compound & space group & system & theory & remark & result \\
\hline
gaseous GaEt3 & - & name: triethylgallium (TEGa) & binary-encounter-Bethe (BEB) theory on Hartree-Fock orbitals with an ωB97M-V threshold & not checked against measurements & total electron-impact ionization cross section at 10 eV 0.385 Å²; total electron-impact ionization cross section at 12 eV 1.05 Å²; total electron-impact ionization cross section at 15 eV 2.79 Å²; total electron-impact ionization cross section at 20 eV 7.35 Å²; total electron-impact ionization cross section at 30 eV 13.9 Å²; total electron-impact ionization cross section at 50 eV 19.2 Å² \\
GaN:Ca,Zr (8.33 and 8.33 cat%, respectively), layered hexagonal structure with the layers fixed flat & - & no applied stress, one SQS realization with cell contents Ga$_{40}$Ca$_{4}$Zr$_{4}$N$_{48}$ & r2SCAN+rVV10 & - & cell volume normalised by the number of cation sites 23.45 Å³; axial ratio 1.377 \\
thermal ALD of MoSi$_{2}$ on Si-terminated tetragonal MoSi$_{2}$(112) using Mo(PF$_{3}$)$_{6}$ and then SiH$_{3}$Cl & - & doses: 10 Pa for 2 s then 100 Pa for 10 s, with 5 s purges & a mean-field microkinetic model on optB88-vdW//rev-vdW-DF2 (worse than guessing on published processes) & this model missed its lab check; saturation is unsure, as dense layers rebuild the surface; no growth of MoSi2; that may be false, as this functional puts deposition too far uphill; not yet steady & net Mo GPC at 200 °C 0.00 atoms/nm²; net Si GPC at 200 °C 0.00 atoms/nm² \\
lead zirconium titanium oxide (Pb$_{2}$ZrTiO$_{6}$) & R3m & As at the Ti position (As$_{\mathrm{Ti}}$) & r2SCAN with HSE06 band edges & this method missed its lab check & most positive stable charge 1 e; lowest stable charge state -1 e \\
SiI$_{2}$CH$_{2}$CHCH$_{2}$* on NiSi(010) (Ni/Si termination, cell with b < a < c) & - & - & r2SCAN+rVV10//rev-vdW-DF2 & the same calculation in rev-vdW-DF2 missed its lab check & E$_{f}$ (vs. CH$_{4}$(g), SiH$_{4}$(g), HI(g), H$_{2}$(g)) -1.80 eV \\
Ge(111) with one Cl on each top Ge atom & - & etch step (*Ge)GeCl3 + HCl(g) → *GeH + GeCl4(g) (HCl breaking the last Ge-Ge back bond; once the site has reacted with 2 HCl), surface unit cell of 1.25 nm² & HSE06-D3(BJ)//r2SCAN+rVV10 with a ωB97M-V cluster correction & not checked against measurements; includes the strain of a crowded layer & E$_{ads}$ before reaction (negative = bound) -0.17 eV \\
a-InGaZnO$_{4}$ model prepared by cooling at 3 K/ps & - & Ga atom (bonded to 6 O at 1.88 to 2.26 Å), melt-quench model no. 8, without defects & LAK on r2SCAN geometries & such values missed their lab check; a learned potential made the glass & ⁷¹Ga quadrupolar coupling constant C_Q -11.8 MHz \\
diamond cubic Si & Fd-3m & N interstitial adjacent to the O interstitial (N$_{\mathrm{i}}$–O$_{\mathrm{i}}$), charge 0, spin 1/2, about Cs symmetry, nucleus: Si with 4 Si at 2.37 to 2.43 Å, 3.3 Å from the atom with the most spin & HSE06 hybrid DFT & this charge is never the stable one; the isotropic part lacks core polarization & isotropic hyperfine interaction with the ²⁹Si nucleus -58.3 MHz; silicon-29 dipolar hyperfine coupling constant (A∥ − A$_{iso}$)/2 3.09 MHz \\